DFT results

Q: What does r2SCAN-D4//ωB97X-D3(BJ) give for the product-complex minimum on the gas-phase potential energy surface for the protolysis Pt(CH2CHCH2)2 + HI → Pt(CH2CHCH2)I + CH3CHCH2 (singlet) (remark: not checked against measurements)?
A: The H_rel (298 K, separated reactants as zero) is -149.7 kJ mol⁻¹.

Task: estimate the r2SCAN-D4//ωB97X-D3(BJ) result for the reactant complex (RC) of the oxidative addition Ni(CO)3(g) + N2H4(g) → Ni(NH2)2(CO)3(g) (singlet) (remark: not checked against measurements).
Answer: H_rel (298 K, separated reactants as zero) -82.8 kJ mol⁻¹

Q: What does r2SCAN-D4//ωB97X-D3(BJ) give for the product complex of the gas-phase ligand exchange W((CH3)3CN)2(N(CH3)2)2 + Si2H6 → WH((CH3)3CN)2(N(CH3)2) + CH3N(CH3)SiH2SiH3 (singlet) (remark: not checked against measurements)?
A: The H_rel (298 K, separated reactants as zero) is 6.9 kJ mol⁻¹.

Task: estimate the ωB97M-V//ωB97X-D3(BJ) result for the product complex of the gas-phase ligand exchange Ir(hfac)(CO)2 + BH3 → IrH(CO)2 + BH2OC(CF3)(CHC(CF3)(O)) (singlet; hfac: hexafluoroacetylacetonate) (remark: not checked against measurements).
Answer: H_rel (298 K, separated reactants as zero) -96.0 kJ mol⁻¹

Q: What does ωB97M-V//ωB97X-D3(BJ) give for the product complex of the gas-phase abstraction Ta(CH3O)5 + NH2 → Ta(CH3O)4(HCHO) + NH3 (doublet) (remark: not checked against measurements)?
A: The H_rel (298 K, separated reactants as zero) is -130.7 kJ mol⁻¹.

Q: What does PW6B95-D3(BJ)//ωB97X-D3(BJ) give for the reactant complex of the gas-phase insertion Mo((CH3)3CN)2Cl2 + SiCl2 → Mo((CH3)3CN)2(SiCl3)Cl (singlet) (remark: not checked against measurements)?
A: The H_rel (298 K, separated reactants as zero) is -50.1 kJ mol⁻¹.

Q: What does PBE0-D3(BJ)//ωB97X-D3(BJ) give for the reactant complex (RC) of the protolysis RuCl2(CO)3(g) + HI(g) → RuClI(CO)3(g) + HCl(g) (singlet) (remark: not checked against measurements)?
A: The H_rel (298 K, separated reactants as zero) is -61.5 kJ mol⁻¹.

Task: estimate the r2SCAN-D4//ωB97X-D3(BJ) result for the reactant complex of the gas-phase abstraction TaH3Cp2 + CH3 → TaH2Cp2 + CH4 (doublet) (remark: not checked against measurements; strong spin-orbit coupling is left out).
Answer: H_rel (298 K, separated reactants as zero) -4.8 kJ mol⁻¹